Formula  Space group  Case  Functional  Result  experiment
CaVO2H  P4/mmm  -  DFT (PBEsol)  volume 10.1 Å³/atom  -
Ti  R-3m  +1.6% uniaxial strain along [1-100]  LAK  calculated band gap 0.00 eV  unstrained Ti (P63/mmc): band gap = 0 eV (a metal, no gap)
PdAuAl2  No. 123  -  PET-MAD-S 1.6 (machine-learned potential)  bulk modulus 144 GPa  -
ScOs2  No. 227  -  r2SCAN meta-GGA  density of states within about 0.2 eV of the Fermi level 0.933 states/eV per atom; shear modulus (Hill average) 37.86 GPa; Young's modulus (Hill average) 108.1 GPa; elastic constant C11 262.0 GPa; elastic constant C12 241.8 GPa; elastic constant C44 83.82 GPa  -